Computed values

r2SCAN+rVV10 with HSE06 band edges predicts that a CuInO<sub>2</sub>(01-12)/cubic GeTe(110) stack has a valence offset (film less substrate) of -1.53 eV and a conduction offset (film less substrate) of -0.122 eV.
r2SCAN+rVV10 with HSE06 band edges predicts that a BP(110)/MgF<sub>2</sub>(110) stack has a valence offset (film less substrate) of 6.05 eV and a conduction offset (film less substrate) of -1.63 eV.
r2SCAN+rVV10 with HSE06 band edges gives R3m InSe(0001) on I4/mmm Ba2ZrO4(001) a valence offset (film less substrate) of -0.252 eV and a conduction offset (film less substrate) of -3.74 eV.
r2SCAN+rVV10 with HSE06 band edges gives a CaZn<sub>2</sub>P<sub>2</sub>(10-11)/As<sub>2</sub>Te<sub>3</sub>(001) stack a valence offset (film less substrate) of 0.429 eV and a conduction offset (film less substrate) of 1.26 eV.
r2SCAN+rVV10 with HSE06 band edges predicts that Pm-3m LaAlO3(110) on Fm-3m CeO2(110) has a valence offset (film less substrate) of 0.360 eV and a conduction offset (film less substrate) of 1.75 eV.
r2SCAN+rVV10 with HSE06 band edges gives a Cu<sub>2</sub>ZnGeTe<sub>4</sub>(001)/c-BN(100) stack a valence offset (film less substrate) of 1.30 eV and a conduction offset (film less substrate) of -4.11 eV.
r2SCAN+rVV10 with HSE06 band edges predicts that a MgGeO<sub>3</sub>(11-1)/YCuS<sub>2</sub>(100) stack has a valence offset (film less substrate) of -2.73 eV and a conduction offset (film less substrate) of -0.795 eV.
r2SCAN+rVV10 with HSE06 band edges predicts that a SrBiO<sub>3</sub>(011)/CaSnF<sub>6</sub>(01-12) stack has a valence offset (film less substrate) of 6.00 eV and a conduction offset (film less substrate) of -0.880 eV.